Calculated properties

formula	space group	method	PBEsol high-frequency dielectric constant
YWMoO6	P312	PBEsol, on the structure from r2SCAN	11.18
GdAu3O6	P-3m1	PBEsol, on the structure from r2SCAN	6.54